{"compound": "C14H16Cu2N8S4", "space_group": "P-1", "system": "pressure: 0.5 GPa", "method": "HLE16", "maximum local spin moment [Bohr magnetons]": 0.329}
{"compound": "Ag2Zn3Tl3", "space_group": "R32", "method": "HSEsol", "V/N [A^3/atom]": 19.8}
{"compound": "vacancy-ordered double perovskite Rb2SeBr6", "space_group": "Fm-3m", "system": "-1.2% strain applied along the [111] axis", "method": "HSE06", "V/N [A^3/atom]": 34.2}
{"compound": "HfSSe", "space_group": "P6_3mc", "method": "HSE06", "effective mass of electrons [m0]": 0.56}
{"compound": "IrNi", "space_group": "Pm-3m", "method": "r2SCAN", "bulk elastic modulus [GPa]": 304}
{"compound": "NiTaF6", "space_group": "P4/mmm", "system": "P4/mmm order with 33% unlike pairs", "method": "PBEsol+DMFT", "maximum long-time d-shell magnetic moment in the paramagnetic phase [Bohr magnetons]": 1.931, "maximum short-time (τ = 0) d-shell moment [Bohr magnetons]": 1.949}
{"compound": "C6H5N3OSe", "space_group": "P21", "system": "at 6 GPa", "method": "revPBE0", "computed minimum direct band gap [eV]": 3.640}
{"compound": "KHCl2", "space_group": "R-3m", "method": "HISS", "remark": "doubtful", "hole conductivity effective mass (directional harmonic mean) [m0]": 1.889}